When the (001) surface of Al8Cr in I4/mmm (d_slab = 5.9 Å) is calculated with r2SCAN, the net magnetization is 0.4 μB/atom.
When a slab model of the (0001) surface of Al4Ir2Mn (~13 Å thick, indexed on the ordered crystal's axes, outermost Al replaced by Sn) is calculated with HSE03, the net magnetization is 0.5 μB/atom.
When a 2D sheet of PtVSe3Te in Pm (1L nanosheet) is calculated with rVV10, the net magnetization is 0.2 μB/atom.
When the (100) surface of Zn2Co5Fe in I4/mmm (d_slab = 3.9 Å) is calculated with r2SCAN, the net magnetization is 1.4 μB/atom.
We ran HSE06 on ErNaCl4 in P2/c and found that its net magnetization is 0.5 μB/atom.
In experiments on GaMnCo2 (Fm-3m), the saturation moment per atom is 1 μB (cubic Heusler). When L21 GaMnCo2 is calculated with rSCAN, the net magnetization is 1.1 μB/atom.
We ran rVV10 on a 2D sheet of Co2NbTe3 in P2_1/m (number of layers: 2) and found that its net magnetization is 0.3 μB/atom.
When CuSmO2 in R-3m is calculated with r2SCAN, the net magnetization is 1.2 μB/atom.
When the (110) surface of CuGd in Pm-3m (d_slab = 14.6 Å) is calculated with HSE06, the net magnetization is 3.7 μB/atom.
When a (10-10) film of Mn2AlO6 (about 8 Å thick (on the ordered crystal's own axes)) is calculated with r2SCAN, the net magnetization is 0.6 μB/atom.
We ran r2SCAN on VHfO4 in Pmmm and found that its net magnetization is 0.2 μB/atom.
When the (100) surface of CoIr3 in Imm2 (d_slab = 6.7 Å) is calculated with HSE12s, the net magnetization is 1.1 μB/atom.
We ran PBEsol on the (110) surface of CsCl-type NpAs in Pm-3m (12.1 Å film) and found that its net magnetization is 2.0 μB/atom.
When the (110) surface of L21 AlMn2Ti (d_slab = 8.3 Å) is calculated with PBEsol (remark: doubtful), the net magnetization is 0.8 μB/atom.
We ran optPBE-vdW on the (001) surface of Mn2Pd3Au6 in C2/m (9.8 Å film) and found that its net magnetization is 0.8 μB/atom.
When Ti2Sm2O5S2 in I4/mmm is calculated with HSE06, the net magnetization is 0.9 μB/atom.
We ran HSE03 on the (101) surface of CoLaSb2 in P4/nmm (d_slab = 4.0 Å) and found that its net magnetization is 0.5 μB/atom.
When MnKCsCl4Br2 in I-4m2 is calculated with TM, the net magnetization is 0.3 μB/atom.
We ran r2SCAN on the (010) surface of Ni6PdCo3 in P2_1/m (d_slab = 3.5 Å) and found that its net magnetization is 1.1 μB/atom.
We ran LDA on Ni3Fe2Mn in P4/nmm and found that its net magnetization is 1.3 μB/atom.
We ran HSE06 on IrCs4S2O2 in P-1 and found that its net magnetization is 0.1 μB/atom.
When the (101) surface of Co2Sr3O4Cl2 in I4/mmm (d_slab = 7.6 Å) is calculated with r2SCAN+rVV10, the net magnetization is 0.5 μB/atom.
When the (110) surface of Ag2PdCoF6 in P-1 (9.6 Å film) is calculated with PBEsol, the net magnetization is 0.3 μB/atom.
We ran PBEsol on a (0001) film of CoPd (about 8 Å thick ({111} on the underlying cubic axes)) and found that its net magnetization is 1.0 μB/atom.
We ran PBEsol+U on FeCa4O5 in I4/m and found that its net magnetization is 0.4 μB/atom.
We ran PBEsol on the (10-10) surface of IrLiF6 in R-3 (d_slab = 4.5 Å) and found that its net magnetization is 0.2 μB/atom.
We ran HSE06 on the (010) surface of GaFe2Mn in Immm (d_slab = 6.0 Å) and found that its net magnetization is 2.4 μB/atom.
We ran r2SCAN on the (0001) surface of CrIr3 in P63/mmc (6.4 Å film) (remark: doubtful) and found that its net magnetization is 0.4 μB/atom.
We ran PBEsol on a slab model of the (10-10) surface of GaCo3Mg2 (≈8-Å-thick layer, indices in the ordered crystal's lattice basis) and found that its net magnetization is 0.6 μB/atom.
We ran r2SCAN+rVV10 on Nb2FeTe3S3 in Cm and found that its net magnetization is 0.3 μB/atom.
When a 2D sheet of RuMnSe2 in P-4m2 (number of layers: 3) is calculated with r2SCAN+D3(BJ) (remark: doubtful), the net magnetization is 0.5 μB/atom.
When the (100) surface of RhIr2Cr in I4/mmm (d_slab = 3.8 Å) is calculated with r2SCAN (remark: doubtful), the net magnetization is 0.1 μB/atom.